Simulation summary

Task: estimate the LAK on r2SCAN geometries result for an O atom (bonded to 1 In, 1 Ga and 2 Zn; 2.98 Å from the defect) at an O vacancy (charge +2; the missing O was bonded to 1 In, 1 Ga and 2 Zn; nearest metals Zn at 2.1 Å, Zn at 2.2 Å, Ga at 2.2 Å, In at 2.3 Å and Ga at 2.9 Å) in a-InGaZnO4 (cooling rate 3 K/ps) (remark: such values missed their lab check; a learned potential made the glass).
Answer: NQCC C_Q for ¹⁷O -1.50 MHz